Calculations on CdS (space group P6_3mc, No. 186) with r²SCAN+rVV10 yield a mean Bader charge (Cd) of 0.93 e and a mean Bader charge (S) of -0.93 e. With DFT-r2SCAN, we obtain for FeNi4Pt3 (space group C2/m, No. 12) a states at Fermi level with spin-orbit coupling of 0.73 per eV per atom and a cohesive energy with spin-orbit coupling of 4.90 eV/atom. Calculations on C8H11NO7 (space group P-1) with r²SCAN+rVV10 shifted to the HSE06 gap yield a theoretical onset above band gap of 0.53 eV, an onset of direct absorption at 10 per μm of 3.28 eV, a direct absorption at 589 nm of 0.00 per μm and an efficiency of an ideal solar cell 0.5 μm thick by direct absorption of 3.9 %. Calculations on Eu2Zn2P3 (space group C2/m, No. 12) with DFT-r2SCAN yield an interband ε2 (0.5 eV) of 17, an interband ε2 (0.75 eV) of 12, an interband ε2 (1 eV) of 8.2, an interband ε2 (1.25 eV) of 5.3, an interband ε2 (1.5 eV) of 4.8 and an interband ε2 (2 eV) of 5.1. Calculations on Rb6AuI3Cl2 (space group C2/m, No. 12) with r²SCAN+rVV10 yield a volume of 42.3 Å³/atom. Calculations on Cs2Ag2PaTe4 (space group C2/m) with r²SCAN+rVV10 shifted to the HSE06 gap yield a refractive index at long wavelengths of 2.58, an electronic permittivity of 6.66, a refractive index at 589 nm of 2.94, a birefringence at long wavelengths of 0.205, a birefringence at 589 nm of 0.422 and an onset of direct absorption at 1 per μm of 2.04 eV. With DFT-r2SCAN, we obtain for BaAuGa2Ge (space group I4mm, No. 107) a resistivity times mean free path along worst axis of 38.3 ×10⁻¹⁶ Ω m². With r²SCAN+U, we obtain for Mn6OF11 (space group Cm, No. 8) a mean Bader charge (Mn) of 1.70 e, a mean Bader charge (O) of -1.20 e and a mean Bader charge (F) of -0.82 e.